Simulation summary

Crystal; Theory; Remark; Result
a-Mg-Si-O-N (cation ratio Mg:Si = 63:37, N/(N+O) = 0.08); HSE06; a learned potential made the glass; calculated electronic band gap taking tail states into account 4.48 eV
a-TaAlHfOx (Ta:Al:Hf = 83:10:7); r2SCAN; a learned potential made the glass; total dielectric constant (electronic + ionic) 18.1
a-In0.67Ga0.14Zn0.11Al0.08Ox; r2SCAN+rVV10; a learned potential made the glass; "density (d) 6.336 g/cm³; E 112 GPa; average coordination number of the cations 5.23; average bond length 2.089 angstrom; ΔEf -1.90 eV/atom"
amorphous Fe–Nb–B alloy (60 at.% Fe, 14 at.% Nb and 26 at.% B); r2SCAN; a learned potential made the glass; "density (d) 7.444 g/cm³; ⟨CN⟩ 11.9; average bond length 2.503 angstrom; ΔEf -0.0328 eV/atom"